First-principles data

At the DFT-r2SCAN level, the (103) surface of Zn2SiO4 (zinc silicate) (space group P4122) (remark: may be polar) shows a γ_surf of 1.34 J/m2.
At the DFT-r2SCAN level, the (11-1) surface of Ba2Mn2O5 (space group C2) shows a γ_surf of 0.94 J/m2.
At the DFT-r2SCAN level, the (100) surface of GaFe4S8 (space group F-43m) shows a γ_surf of 0.17 J/m2.
At the DFT-r2SCAN level, the (101) surface of Al2In3Pt2 (space group Immm) shows a γ_surf of 0.86 J/m2.
At the DFT-PBEsol level, the (012) surface of CuFeYGe2 (space group P21/m) shows a γ_surf of 1.47 J/m2.
At the DFT-r2SCAN level, the (001) surface of BaReO3 (space group C2/m) shows a γ_surf of 0.47 J/m2.
According to DFT-r2SCAN, the (201) surface of Ti8Ni2CaNaN12 (space group C2/m) has a γ_surf of 1.31 J/m2.
According to r2SCAN+rVV10, the (11-3) surface of RbCO2N4 (space group C2/c) has a γ_surf of 0.22 J/m2.
According to DFT-PBEsol, the (011) surface of Sn4CrNb (space group F222) has a γ_surf of 1.07 J/m2.
At the DFT-r2SCAN level, the (11-21) surface of AlOs3Zr3Si2 (space group P-62m) shows a γ_surf of 2.25 J/m2.
At the DFT-r2SCAN level, the (100) surface of Ni4NaO8 (space group C2/m) shows a γ_surf of 0.64 J/m2.
According to DFT-r2SCAN, the (100) surface of PtGe (platinum monogermanide) (space group P213) has a γ_surf of 0.48 J/m2.
At the DFT-r2SCAN level, the (112) surface of CuAl2-type iron distannide shows a γ_surf of 0.82 J/m2.
According to DFT-r2SCAN, the (111) surface of RuFeSr2O6 (space group C2/m) has a γ_surf of 1.31 J/m2.
At the DFT-r2SCAN level, the (110) surface of Ca2NiSi3 (space group Fmmm) (no spin) shows a γ_surf of 1.13 J/m2.
According to DFT-r2SCAN, the (312) surface of BiNb6Sb (space group Pm-3) has a γ_surf of 2.10 J/m2.
According to DFT-r2SCAN, the (10-14) surface of Mn3VTiZr (space group R3m) has a γ_surf of 2.14 J/m2.
According to DFT-r2SCAN, the (01-12) surface of AuNaF2 (space group R-3m) has a γ_surf of 0.29 J/m2.
At the DFT-r2SCAN level, the (112) surface of TcLaO2N (space group Pnma) shows a γ_surf of 1.16 J/m2.
At the DFT-r2SCAN level, the (11-20) surface of Al3Ru2Mn (space group P-3m1) shows a γ_surf of 2.15 J/m2.
According to DFT-r2SCAN, the (210) surface of Cr5Si3 (space group F222) has a γ_surf of 1.87 J/m2.
According to r2SCAN+rVV10, the (01-13) surface of BiLiSe2 (space group P3m1) has a γ_surf of 0.40 J/m2.
At the DFT-r2SCAN level, the (111) surface of GeBr2 (germanium dibromide) (space group Fd-3m) shows a γ_surf of 0.06 J/m2.
According to DFT-PBEsol, the (21-1) surface of Co2TaZr (space group P21/m) (no spin) has a γ_surf of 2.25 J/m2.